Computed values

| Formula | Space group | System | Theory | Result |
|---|---|---|---|---|
| MoCo6Ti5 | Cmmm | - | PBEsol | volume 12.8 Å³ per atom |
| trigonal Cu5NiRh4 | P3m1, trigonal | under biaxial strain of +1% in the (0001) plane | PET-OMat-S (machine-learned potential) | energy relative to the unstrained cell 2.734 meV/atom; mean in-plane stress, positive in tension 3.276 GPa |